Calculated properties

Formula	Symmetry	System	Method	Remark	Average DOS within approximately ±0.4 eV of the Fermi level [states/eV per atom]
Hf2TaS4Te2	P3m1	selenium on the tellurium site (next to 3 Ta), on 1 of 8 sublattice sites	HSE06+D3(BJ)	-	0.280
Y2IrPd3Ga4	P-4m2	platinum on the iridium site, on 1 of 4 sublattice sites	DFT-LDA	-	0.556
Sc2Pt2In	P4/mbm	neutral indium-on-scandium antisite defect, 30-atom simulation cell	DFT (PBEsol)	-	0.601
Nb10SeO3	Amm2	-	r2SCAN+D3(BJ)	doubtful	0.668
Cu3BiSe4	Pmn21	cadmium on the copper site (site 1 of 2), on 1 of 12 sublattice sites	DFT (PBEsol)	-	0.586
La2Cu2GeSn	P-6m2	-	TM	-	0.533
La2Cu3Ga	Fmmm	palladium on the copper site (site 2 of 2), 16.7% Pd doping	rev-vdW-DF2	-	0.788
Ti2Ag	I4/mmm	sodium on the silver site, 11.1% Na doping	DFT (PBEsol)	-	0.850